Compound & Space group & System & Functional & Remark & Result \\
\hline
hafnium zirconate & #7 & Al_Hf–F_O pair, polar orthorhombic phase, Hf and Zr in alternate (001) planes, charge +1, spin 1/2, on the O site with 2 Hf and 1 Zr at a mean 2.11 Å, about C1 symmetry, nucleus: Al with 5 O at 1.84 to 1.96 Å, part of the defect, 1.96 Å from the atom with the most spin & PBEsol on HSE06 geometries & a lower, rearranged state exists; the sign means little, as η is near 1 & quadrupole coupling constant CQ(²⁷Al) 4.29 MHz \\
pristine C54 TiSi2(001) & - & Cl atom (in CH3Cl2Si; bonded to Si, and to Ti of the surface; one of 2 alike) of reacted SiMeCl3 (split into CH3Cl2Si (on Si and Ti) and Cl (on Ti)), at a coverage of 0.64/nm² & RPBE ΔSCF on r2SCAN+rVV10 geometries & not checked against measurements; the thin slab distorts; the surface is metastable, as it has a lower form; other products may be lower & core-level Cl 2p3/2 binding-energy shift (relative to Cl bonded to Si in gaseous SiMeCl3, after adding the adsorbate-free surface's work function) -2.42 eV \\